{"formula": "monoclinic GaLa", "sg": "C2/c", "case": "Pb dopant on a Ga site (Pb_Ga), 1-in-14 replacement", "xc": "DFT (PBEsol)", "substitution energy [eV]": 0.04}
{"formula": "LiFeSi2O6", "sg": "C2/c", "case": "Ge substituting for Fe, 1 in 4", "xc": "DFT (PBEsol)", "remark": "not the ground state; doubtful: two programs disagree under PBEsol", "substitution energy [eV]": -1.16}
{"formula": "LaPdP", "sg": "P63/mmc", "case": "Pt substituting for Pd, 1 in 8", "xc": "r2SCAN+SOC", "substitution energy [eV]": -0.25}
{"formula": "monoclinic Cd3Se2Te2Zn", "sg": "Pm", "case": "Al dopant on a Cd site (Al_Cd) (site 2 of 3), 1-in-12 replacement", "xc": "r2SCAN meta-GGA", "substitution energy [eV]": 0.97}
{"formula": "tetragonal AuGaNi2", "sg": "P4/mmm", "case": "Ge dopant on a Ga site (Ge_Ga), 1-in-8 replacement", "xc": "DFT (PBEsol)", "substitution energy [eV]": 0.34}
{"formula": "tetragonal AlPt3", "sg": "P4/mbm", "case": "Sn dopant on a Pt site (Sn_Pt) (site 3 of 3), 1-in-24 replacement", "xc": "LAK", "remark": "doubtful: it includes the strain energy of another functional's geometry", "substitution energy [eV]": -0.11}
{"formula": "rock-salt SSc", "sg": "Fm-3m", "case": "C dopant on a S site (C_S), 1-in-16 replacement", "xc": "MACE-MPA-0 (machine-learned potential)", "substitution energy [eV]": 1.60}
{"formula": "tetragonal Cu6NbSe8Ta", "sg": "I-4m2", "case": "P dopant on a Se site (P_Se) (next to 3 Cu and 1 Ta), 1-in-16 replacement", "xc": "BEEF-vdW", "remark": "doubtful: it includes the strain energy of another functional's geometry", "substitution energy [eV]": 1.37}